GGA-PBEsol predicts that VFeIrPt (Pmmm) (remark: doubtful) has an isotropic Poisson ratio (VRH) of 0.238, a longitudinal wave velocity of the polycrystalline aggregate of 5.450 km s⁻¹, a transverse elastic wave velocity in the polycrystal of 3.197 km s⁻¹ and a Debye temperature from elastic constants of 446.3 K.
r2SCAN+D3(BJ) gives trigonal Se (-2.25% biaxial strain in the (10-10) plane, other dimensions held) (remark: without LO-TO splitting) a highest phonon wavenumber at q = 0 (without LO–TO splitting) of 232 cm-1. In the lab, unstrained Se (trigonal selenium, P3121) shows a highest zone-centre phonon of 237 cm⁻¹ (single crystal, A1, Raman).
PET-OMat-S (machine-learned potential) gives Pd3ZnO6 (Cmmm) a mean atomic volume of 11.3 A^3/atom.
r²SCAN gives BaF₆Sn (No. 225) (+1.6% biaxial strain in the (001) plane, other dimensions held) a lowest optical phonon frequency at Γ (imaginary shown as negative) of 38.05 cm-1, a mean electronic dielectric constant ε_∞ of 1.772, a direction-averaged n(0) of 1.331 and a birefringence (n_e − n_o) of 0.003.
HSE gives Au₂Mo₃ (No. 139) a calculated energy band gap of 0.00 eV.
GGA-PBEsol predicts that Se₂Zr (No. 12) (on the lattice of ZrS2) has a DOS within ~0.2 eV of E_F of 0.144 states/eV per atom.
HSE predicts that AgBaGaPd (No. 160) has a calculated energy band gap of 0.00 eV.
PET-OMAD-S (machine-learned potential) gives BaCaZn2Pb2 (P-3m1) an elastic stiffness c44 of 25.54 GPa, an isotropic Poisson ratio (VRH) of 0.230, a longitudinal wave velocity of the polycrystalline aggregate of 2.977 km s⁻¹, a transverse elastic wave velocity in the polycrystal of 1.763 km s⁻¹ and a Debye temperature from elastic constants of 192.3 K.
HSE predicts that MoNb₄Si (No. 65) has a bulk modulus B_0 of 202 GPa.
HSE gives As₂GeO₈Sr (No. 12) a calculated minimum direct band gap of 5.093 eV.
r²SCAN gives hcp K (No. 194) (remark: without LO-TO splitting) a highest phonon wavenumber at q = 0 (without LO–TO splitting) of 77 cm-1.
r²SCAN gives CuNi₂Sc₃ (No. 123) an e-ph resistivity at 300 K (I ∥ ab) of 11.88 μΩ·cm, a phonon-limited resistivity along the c axis at 300 K of 17.33 μΩ·cm, an electron-phonon coupling parameter of 0.350 and an electronic MFP λ_e (T = 300 K) of 6.490 nm.
GGA-PBEsol predicts that As₂CdCuHgO₈ (No. 1) has a bulk modulus B_0 of 58 GPa.
GGA-PBEsol gives tetragonal S₂Si (No. 122) (+1.6% biaxial strain in the (110) plane) a lowest optical phonon frequency at Γ (imaginary shown as negative) of 109.5 cm-1, a κ_l,avg (300 K) of 10.53 W/(m·K), a κ_L (⊥ c, 300 K) of 9.393 W/(m·K), a lattice thermal conductivity in the c direction at 300 K of 12.80 W/(m·K) and a mean phonon thermal conductivity κ_ph at 300 K, excluding phonon-isotope scattering of 10.69 W/(m·K).
AK13 gives S₄Se₃Zn₇ (No. 160) a directionally averaged hole effective mass (harmonic mean) of 0.580 m₀.
PET-OMAD-S (machine-learned potential) gives LaP₄Y₃ (No. 221) a bulk modulus B_0 of 90 GPa.